First-principles data

Formula; System; Theory; Remark; Result
gaseous MoCl4(PMe3); name: tetrachloro(trimethylphosphine)molybdenum; binary-encounter-Bethe (BEB) theory on Hartree-Fock orbitals with an ωB97M-V threshold; not checked against measurements; "10 eV total electron ionisation (EI) cross-section 0.304 Å²; 12 eV total electron ionisation (EI) cross-section 0.934 Å²"
gaseous TiF2(NH2); name: amidodifluorotitanium; binary-encounter-Bethe (BEB) theory on Hartree-Fock orbitals with an ωB97M-V threshold; not checked against measurements; "10 eV total electron ionisation (EI) cross-section 0.0692 Å²; 12 eV total electron ionisation (EI) cross-section 0.222 Å²; 15 eV total electron ionisation (EI) cross-section 0.611 Å²"
gaseous VH(OEt)3; name: triethoxohydridovanadium; binary-encounter-Bethe (BEB) theory on G0W0 levels//ωB97X-D3(BJ); not checked against measurements; "10 eV total electron ionisation (EI) cross-section 0.0827 Å²; 12 eV total electron ionisation (EI) cross-section 0.850 Å²; 15 eV total electron ionisation (EI) cross-section 3.29 Å²; 20 eV total electron ionisation (EI) cross-section 9.09 Å²; 30 eV total electron ionisation (EI) cross-section 17.8 Å²; 50 eV total electron ionisation (EI) cross-section 25.3 Å²"
gaseous pyrazine; -; binary-encounter-Bethe (BEB) theory on Hartree-Fock orbitals with an ωB97M-V threshold; not checked against measurements; "10 eV total electron ionisation (EI) cross-section 0.0339 Å²; 12 eV total electron ionisation (EI) cross-section 0.544 Å²; 15 eV total electron ionisation (EI) cross-section 1.56 Å²"